Compound	Functional	Remark	Log10 of the doping limit per cm³
GaAs doped to 10^19.25 cm⁻³ with beryllium, grown at 550 °C in 10^−1 bar of hydrogen with the anion chemical potential a fraction 0.52 of the way from the anion-poor to the anion-rich limit, and subsequently annealed at 550 °C	HSE (33% exact exchange) defect energies in mass action	in holes, at the solubility limit	19.46